Calculated properties

Cu₃Ag (P4/mmm, No. 123) was studied in r2SCAN meta-GGA, where its reflectance at 450 nm equals 59 %, its reflectance at 550 nm equals 67 %, its reflectance at 633 nm equals 78 % and its reflectance at 650 nm equals 81 %. Within r²SCAN+rVV10 shifted to the HSE06 gap, HfTeS₄ (P2/m, No. 10) is found to have a refractive index along c* at a wavelength of 589 nm of 3.18, a RI at 589 nm (along b) of 4.63 and an index of refraction along a at a wavelength of 589 nm of 5.29. La2Ru2Al3 (C2/m) was studied in r2SCAN meta-GGA, where its Re(ε) at 633 nm equals -1.6 and its imaginary part of the dielectric function at 633 nm equals 21. La₂HfZrPt₂ (Ibam, No. 72) was studied in r2SCAN meta-GGA, where its g(E_F) equals 0.78 per eV per atom.